| crystal | space group | case | functional | remark | slope of defect formation energy vs. (001) biaxial tensile strain, charge state +3, Fermi level at VBM [meV/%] | formation energy strain slope, uniaxial tension ∥ [100], q = +3, E_F − E_VBM = 0 [meV/%] |
|---|---|---|---|---|---|---|
| monoclinic HfO₂ | P2₁/c | complex of substitutional aluminum on the hafnium site and substitutional nitrogen on the oxygen site, in its lowest form at each charge | DFT-HSE06 | the supercell may bias an open shell's anisotropy; not checked against measurements | -58 | 15 |